Q: What does HSE06+D3(BJ) give for Bi4TeSe5 (Cm)?
A: The calculated band gap is 0.7 eV.

Q: What does DFT-LDA give for NaMoO3F (P2_1/m)?
A: The calculated band gap is 3.2 eV.

Q: What does GGA-PBEsol give for a (010)-oriented film of GaAl2N3 (≈14-Å-thick layer, film plane {110} in the underlying cubic frame)?
A: The calculated band gap is 2.4 eV.

Task: estimate the GGA-PBEsol result for Ru6Ta3Mo3Ni4 (Fmm2).
Answer: calculated band gap 0.0 eV

Task: estimate the HSE result for the (11-20) surface of SrAg2SeTe (P3m1) (4.5 Å film).
Answer: calculated band gap 2.3 eV

Q: What does HISS give for FrAgF5 (C2/m)?
A: The calculated band gap is 0.0 eV.

Task: estimate the HSE result for the (110) surface plane of AuCu3 (Pmmm) (4.3 Å thick film).
Answer: calculated band gap 0.0 eV
As measured, bulk AuCu3 (Fm-3m) has a band gap of 0 eV (a metal, no gap).

Task: estimate the HSE result for NbMn (Pm-3m).
Answer: calculated band gap 0.0 eV

Task: estimate the HSE result for the (001) surface plane of ScCrO3 (Pnma) (7.5 Å thick film) (remark: not the ground state).
Answer: calculated band gap 3.2 eV

Q: What does r²SCAN give for a (110)-oriented film of Nb8Pt (~14 Å thick, outermost Nb replaced by Ti)?
A: The calculated band gap is 0.0 eV.

Task: estimate the HSEsol result for CuAg5As2S8 (C2).
Answer: calculated band gap 1.4 eV

Q: What does r²SCAN give for the (010) surface of ScZr7 (Immm) (9.8 Å film)?
A: The calculated band gap is 0.0 eV.

Q: What does PBEsol+DMFT give for the (11-20) surface plane of MnNiF6 (R-3) (7.4 Å thick film)?
A: The calculated band gap is 2.8 eV.

Task: estimate the GW (G₀W₀@r²SCAN) result for Ba2CaPbTi4O12 (Fmm2).
Answer: calculated band gap 4.0 eV

Q: What does r²SCAN give for Sc2AlN3 (I4/mmm)?
A: The calculated band gap is 0.7 eV.

Q: What does GGA-PBEsol give for the (010) surface of BaPd2Al5 (Immm) (11.0 Å film)?
A: The calculated band gap is 0.0 eV.

Q: What does TASK give for the (100) surface of Cs2TeCl4Br2 (I4/mmm) (11.3 Å film)?
A: The calculated band gap is 3.3 eV.

Task: estimate the HSEsol result for the (010) surface plane of Cu2SiSeTe2 (Cmc2_1) (10.5 Å thick film).
Answer: calculated band gap 0.5 eV

Task: estimate the HSE result for CaBi (P6_3/mmc).
Answer: calculated band gap 0.0 eV

Task: estimate the SG4 result for HfTiCrSi2 (Cmmm).
Answer: calculated band gap 0.0 eV

Q: What does DFT-LDA give for V3TeSe (Cmcm)?
A: The calculated band gap is 0.0 eV.

Task: estimate the r²SCAN result for AgCu3 (P4/mmm).
Answer: calculated band gap 0.0 eV

Task: estimate the HSE result for a (100)-oriented film of TiPd2Sn (approximately 8 Å in thickness, {110}-oriented in the parent tetragonal frame, rhodium in place of the outermost palladium).
Answer: calculated band gap 0.0 eV

Task: estimate the MS-PBEl result for the (10-10) surface plane of Y3Ag3Si2Ge (P-62m) (12.1 Å thick film).
Answer: calculated band gap 0.0 eV